Computed values

Compound; Symmetry; System; Theory; Volume [Å³/atom]
GaAl3P2Sb2; Cm; biaxial ε∥ = +2%, (001) plane; DFT-PBEsol; 25.0
MgHg3Se3Te; Amm2; -; MACE-MPA-0+D3(BJ) (machine-learned potential); 30.3